DFT results

4-atom W cluster on TiN(111), with a full layer of O in the places of the next N, and H on one O in three, energetically best mounded or standing shape by r²SCAN+rVV10 (remark: an idealized termination) => closest W···W contact within the cluster 2.35 Å, shortest bond length to surface O 2.03 Å, net Bader charge of the cluster 0.86 e, m_s of the cluster (Hirshfeld, net) 2.4 μ_B, metal–support adhesion energy of the whole cluster, with the free cluster held in its adsorbed shape (positive if bound) 4.34 eV